[r2SCAN] underdense amorphous InGaZnO4 of density 5.53 g/cm³, O atom (bonded to 2 Ga and 1 Zn; to 1 Ga and 3 Zn without the defect; 1.74 Å from the defect) at an O vacancy (charge +2; the missing O was bonded to 1 In, 1 Ga and 1 Zn; nearest metals Ga at 2.0 Å, Zn at 2.1 Å, In at 2.3 Å, Ga at 2.6 Å and Ga at 3.3 Å) (remark: such values missed their lab check; a learned potential made the glass; includes a lasting rearrangement of the glass): quadrupole coupling C_Q of ¹⁷O = 5.28 MHz, field-gradient asymmetry η = 0.34